With r2SCAN, we obtain for MgCo4In (space group F-43m, No. 216) a plasma frequency of 6.41 eV, a root mean square (RMS) electron velocity on the Fermi surface of 5.02 ×10⁵ m/s, a resistivity–mean free path product (ρλ) of 7.66 ×10⁻¹⁶ Ω m² and a current spin polarisation P of 56 %.

Calculations on Ti2VPt (space group Ama2) with r2SCAN yield a plasma frequency of 2.32 eV, a root mean square (RMS) electron velocity on the Fermi surface of 1.99 ×10⁵ m/s, a resistivity–mean free path product (ρλ) of 19.7 ×10⁻¹⁶ Ω m², a ħω_p,min of 1.97 eV, a ħω_p (max) of 2.84 eV and a ρλ along the most favorable axis of 13.7 ×10⁻¹⁶ Ω m².

With r2SCAN, we obtain for CoNi2Pt (space group I-4m2, No. 119) a plasma frequency of 5.78 eV, a root mean square (RMS) electron velocity on the Fermi surface of 3.88 ×10⁵ m/s, a resistivity–mean free path product (ρλ) of 7.76 ×10⁻¹⁶ Ω m², a ħω_p,min of 5.68 eV, a ħω_p (max) of 5.82 eV and a ρλ along the most favorable axis of 7.53 ×10⁻¹⁶ Ω m².

Calculations on La2Y3Pt4 (space group P21/c) with r2SCAN yield a plasma frequency of 1.96 eV, a root mean square (RMS) electron velocity on the Fermi surface of 2.13 ×10⁵ m/s, a resistivity–mean free path product (ρλ) of 30.0 ×10⁻¹⁶ Ω m², a ħω_p,min of 1.72 eV, a ħω_p (max) of 2.27 eV and a ρλ along the most favorable axis of 22.8 ×10⁻¹⁶ Ω m².

Calculations on Sr5Ca2Sn3N2 (space group Cmmm) with r2SCAN yield a plasma frequency of 1.20 eV, a root mean square (RMS) electron velocity on the Fermi surface of 3.77 ×10⁵ m/s, a resistivity–mean free path product (ρλ) of 142 ×10⁻¹⁶ Ω m², a ħω_p,min of 0.54 eV, a ħω_p (max) of 1.59 eV and a ρλ along the most favorable axis of 83.2 ×10⁻¹⁶ Ω m².

With r2SCAN, we obtain for MgTi2Sn (space group P4/mmm) a plasma frequency of 2.49 eV, a root mean square (RMS) electron velocity on the Fermi surface of 2.72 ×10⁵ m/s, a resistivity–mean free path product (ρλ) of 24.4 ×10⁻¹⁶ Ω m², a ħω_p,min of 2.32 eV, a ħω_p (max) of 2.80 eV and a ρλ along the most favorable axis of 17.1 ×10⁻¹⁶ Ω m².

Calculations on Sc3RhIn2GaGe2 (space group Amm2) with r2SCAN yield a plasma frequency of 2.67 eV, a root mean square (RMS) electron velocity on the Fermi surface of 4.10 ×10⁵ m/s, a resistivity–mean free path product (ρλ) of 29.4 ×10⁻¹⁶ Ω m², a ħω_p,min of 2.65 eV, a ħω_p (max) of 2.69 eV and a ρλ along the most favorable axis of 24.8 ×10⁻¹⁶ Ω m².

Calculations on Sn (space group P63/mmc, No. 194) with r2SCAN yield a plasma frequency of 9.93 eV, a root mean square (RMS) electron velocity on the Fermi surface of 14.1 ×10⁵ m/s, a resistivity–mean free path product (ρλ) of 7.27 ×10⁻¹⁶ Ω m², a ħω_p,min of 9.87 eV, a ħω_p (max) of 10.06 eV and a ρλ along the most favorable axis of 7.26 ×10⁻¹⁶ Ω m².

With r2SCAN, we obtain for TaRuPt2 (space group P4/mmm, No. 123) a plasma frequency of 4.56 eV, a root mean square (RMS) electron velocity on the Fermi surface of 4.37 ×10⁵ m/s, a resistivity–mean free path product (ρλ) of 11.5 ×10⁻¹⁶ Ω m², a ħω_p,min of 4.03 eV, a ħω_p (max) of 5.47 eV and a ρλ along the most favorable axis of 7.85 ×10⁻¹⁶ Ω m².

With r2SCAN, we obtain for Mo5Al (space group C2/m, No. 12) a plasma frequency of 3.64 eV, a root mean square (RMS) electron velocity on the Fermi surface of 3.85 ×10⁵ m/s, a resistivity–mean free path product (ρλ) of 15.6 ×10⁻¹⁶ Ω m², a ħω_p,min of 3.47 eV, a ħω_p (max) of 3.91 eV and a ρλ along the most favorable axis of 15.1 ×10⁻¹⁶ Ω m².

With r2SCAN, we obtain for Ti2CoPd9 (space group P4/mmm, No. 123) a plasma frequency of 2.47 eV, a root mean square (RMS) electron velocity on the Fermi surface of 2.31 ×10⁵ m/s, a resistivity–mean free path product (ρλ) of 21.6 ×10⁻¹⁶ Ω m², a ħω_p,min of 1.85 eV, a ħω_p (max) of 2.73 eV and a ρλ along the most favorable axis of 17.7 ×10⁻¹⁶ Ω m².

With r2SCAN, we obtain for Pd5CuAg2 (space group I4/mmm, No. 139) a plasma frequency of 5.59 eV, a root mean square (RMS) electron velocity on the Fermi surface of 5.05 ×10⁵ m/s, a resistivity–mean free path product (ρλ) of 9.32 ×10⁻¹⁶ Ω m², a ħω_p,min of 5.39 eV, a ħω_p (max) of 5.97 eV and a ρλ along the most favorable axis of 8.15 ×10⁻¹⁶ Ω m².

Calculations on CaNi4Cu (space group P-6m2, No. 187) with r2SCAN yield a plasma frequency of 4.01 eV, a root mean square (RMS) electron velocity on the Fermi surface of 3.54 ×10⁵ m/s, a resistivity–mean free path product (ρλ) of 13.2 ×10⁻¹⁶ Ω m², a ħω_p,min of 3.95 eV, a ħω_p (max) of 4.13 eV and a ρλ along the most favorable axis of 12.8 ×10⁻¹⁶ Ω m².

Calculations on Pt5AlGe (space group P4/mmm, No. 123) with r2SCAN yield a plasma frequency of 4.30 eV, a root mean square (RMS) electron velocity on the Fermi surface of 5.05 ×10⁵ m/s, a resistivity–mean free path product (ρλ) of 15.4 ×10⁻¹⁶ Ω m², a ħω_p,min of 4.13 eV, a ħω_p (max) of 4.38 eV and a ρλ along the most favorable axis of 14.7 ×10⁻¹⁶ Ω m².

With r2SCAN, we obtain for Ta2CuP (space group P21/m, No. 11) a plasma frequency of 2.68 eV, a root mean square (RMS) electron velocity on the Fermi surface of 3.93 ×10⁵ m/s, a resistivity–mean free path product (ρλ) of 29.9 ×10⁻¹⁶ Ω m², a ħω_p,min of 2.34 eV, a ħω_p (max) of 2.91 eV and a ρλ along the most favorable axis of 27.0 ×10⁻¹⁶ Ω m².

Calculations on YRu2Zn2B (space group P4/mmm) with r2SCAN yield a plasma frequency of 3.59 eV, a root mean square (RMS) electron velocity on the Fermi surface of 4.16 ×10⁵ m/s, a resistivity–mean free path product (ρλ) of 17.6 ×10⁻¹⁶ Ω m², a ħω_p,min of 3.32 eV, a ħω_p (max) of 4.06 eV and a ρλ along the most favorable axis of 15.3 ×10⁻¹⁶ Ω m².

With r2SCAN, we obtain for Hf5Ti (space group P-62m, No. 189) a plasma frequency of 3.36 eV, a root mean square (RMS) electron velocity on the Fermi surface of 3.67 ×10⁵ m/s, a resistivity–mean free path product (ρλ) of 16.9 ×10⁻¹⁶ Ω m², a ħω_p,min of 3.25 eV, a ħω_p (max) of 3.58 eV and a ρλ along the most favorable axis of 13.4 ×10⁻¹⁶ Ω m².

With r2SCAN, we obtain for NiAu6Zn12 (space group R-3m, No. 166) a plasma frequency of 4.89 eV, a root mean square (RMS) electron velocity on the Fermi surface of 6.98 ×10⁵ m/s, a resistivity–mean free path product (ρλ) of 16.1 ×10⁻¹⁶ Ω m², a ħω_p,min of 4.45 eV, a ħω_p (max) of 5.68 eV and a ρλ along the most favorable axis of 14.4 ×10⁻¹⁶ Ω m².

Calculations on SrCaMg2Si2 (space group P-3m1) with r2SCAN yield a plasma frequency of 1.63 eV, a root mean square (RMS) electron velocity on the Fermi surface of 5.27 ×10⁵ m/s, a resistivity–mean free path product (ρλ) of 102 ×10⁻¹⁶ Ω m², a ħω_p,min of 1.52 eV, a ħω_p (max) of 1.83 eV and a ρλ along the most favorable axis of 90.7 ×10⁻¹⁶ Ω m².

Calculations on CuNi3O6 (space group Cmmm, No. 65) with r2SCAN+U yield a plasma frequency of 1.61 eV, a root mean square (RMS) electron velocity on the Fermi surface of 2.82 ×10⁵ m/s, a resistivity–mean free path product (ρλ) of 58.5 ×10⁻¹⁶ Ω m², a ħω_p,min of 0.55 eV, a ħω_p (max) of 2.02 eV and a ρλ along the most favorable axis of 36.8 ×10⁻¹⁶ Ω m².

Calculations on Hf2TaB6 (space group P6/mmm) with r2SCAN yield a plasma frequency of 7.09 eV, a root mean square (RMS) electron velocity on the Fermi surface of 10.1 ×10⁵ m/s, a resistivity–mean free path product (ρλ) of 10.1 ×10⁻¹⁶ Ω m², a ħω_p,min of 6.97 eV, a ħω_p (max) of 7.14 eV and a ρλ along the most favorable axis of 10.1 ×10⁻¹⁶ Ω m².

With r2SCAN, we obtain for MoCr2C (space group Cmcm, No. 63) a plasma frequency of 3.80 eV, a root mean square (RMS) electron velocity on the Fermi surface of 2.96 ×10⁵ m/s, a resistivity–mean free path product (ρλ) of 11.0 ×10⁻¹⁶ Ω m², a ħω_p,min of 2.58 eV, a ħω_p (max) of 4.62 eV and a ρλ along the most favorable axis of 8.17 ×10⁻¹⁶ Ω m².

With r2SCAN, we obtain for Ba3RhZn3 (space group C2/m, No. 12) a plasma frequency of 2.27 eV, a root mean square (RMS) electron velocity on the Fermi surface of 3.28 ×10⁵ m/s, a resistivity–mean free path product (ρλ) of 33.5 ×10⁻¹⁶ Ω m², a ħω_p,min of 1.80 eV, a ħω_p (max) of 2.72 eV and a ρλ along the most favorable axis of 24.9 ×10⁻¹⁶ Ω m².

With r2SCAN, we obtain for B19 MgCd a plasma frequency of 6.74 eV, a root mean square (RMS) electron velocity on the Fermi surface of 11.6 ×10⁵ m/s, a resistivity–mean free path product (ρλ) of 13.2 ×10⁻¹⁶ Ω m², a ħω_p,min of 6.12 eV, a ħω_p (max) of 7.34 eV and a ρλ along the most favorable axis of 11.5 ×10⁻¹⁶ Ω m².

Calculations on La11In9Al4 (space group Cmmm) with r2SCAN yield a plasma frequency of 1.37 eV, a root mean square (RMS) electron velocity on the Fermi surface of 1.96 ×10⁵ m/s, a resistivity–mean free path product (ρλ) of 56.5 ×10⁻¹⁶ Ω m², a ħω_p,min of 1.28 eV, a ħω_p (max) of 1.44 eV and a ρλ along the most favorable axis of 53.0 ×10⁻¹⁶ Ω m².

With r2SCAN, we obtain for Ni8ZnSi2 (space group Immm) a plasma frequency of 3.53 eV, a root mean square (RMS) electron velocity on the Fermi surface of 3.19 ×10⁵ m/s, a resistivity–mean free path product (ρλ) of 14.2 ×10⁻¹⁶ Ω m², a ħω_p,min of 3.06 eV, a ħω_p (max) of 3.90 eV and a ρλ along the most favorable axis of 10.9 ×10⁻¹⁶ Ω m².

With r2SCAN, we obtain for SrCuGaGe2 (space group I-4m2, No. 119) a plasma frequency of 3.20 eV, a root mean square (RMS) electron velocity on the Fermi surface of 6.38 ×10⁵ m/s, a resistivity–mean free path product (ρλ) of 33.3 ×10⁻¹⁶ Ω m², a ħω_p,min of 2.81 eV, a ħω_p (max) of 3.37 eV and a ρλ along the most favorable axis of 30.5 ×10⁻¹⁶ Ω m².

Calculations on CaPtAgGa2 (space group P4/nmm) with r2SCAN yield a plasma frequency of 5.40 eV, a root mean square (RMS) electron velocity on the Fermi surface of 6.78 ×10⁵ m/s, a resistivity–mean free path product (ρλ) of 11.9 ×10⁻¹⁶ Ω m², a ħω_p,min of 4.25 eV, a ħω_p (max) of 5.90 eV and a ρλ along the most favorable axis of 9.91 ×10⁻¹⁶ Ω m².

Calculations on YSc2Ni2 (space group P4/mbm) with r2SCAN yield a plasma frequency of 2.54 eV, a root mean square (RMS) electron velocity on the Fermi surface of 2.22 ×10⁵ m/s, a resistivity–mean free path product (ρλ) of 19.0 ×10⁻¹⁶ Ω m², a ħω_p,min of 2.09 eV, a ħω_p (max) of 3.25 eV and a ρλ along the most favorable axis of 12.8 ×10⁻¹⁶ Ω m².

Calculations on Sr3Mg7Ag2 (space group R-3m, No. 166) with r2SCAN yield a plasma frequency of 4.17 eV, a root mean square (RMS) electron velocity on the Fermi surface of 5.21 ×10⁵ m/s, a resistivity–mean free path product (ρλ) of 17.0 ×10⁻¹⁶ Ω m², a ħω_p,min of 3.82 eV, a ħω_p (max) of 4.79 eV and a ρλ along the most favorable axis of 13.2 ×10⁻¹⁶ Ω m².

With r2SCAN+rVV10, we obtain for Mn3Cr3Te8 (space group R-3m) a plasma frequency of 1.59 eV, a root mean square (RMS) electron velocity on the Fermi surface of 3.57 ×10⁵ m/s, a resistivity–mean free path product (ρλ) of 75.1 ×10⁻¹⁶ Ω m², a ħω_p,min of 1.09 eV, a ħω_p (max) of 1.79 eV and a ρλ along the most favorable axis of 61.1 ×10⁻¹⁶ Ω m².

With r2SCAN, we obtain for LiAgF5 (space group I-4, No. 82) a plasma frequency of 3.07 eV, a root mean square (RMS) electron velocity on the Fermi surface of 8.02 ×10⁵ m/s, a resistivity–mean free path product (ρλ) of 41.6 ×10⁻¹⁶ Ω m², a ħω_p,min of 0.06 eV, a ħω_p (max) of 5.32 eV and a ρλ along the most favorable axis of 13.9 ×10⁻¹⁶ Ω m².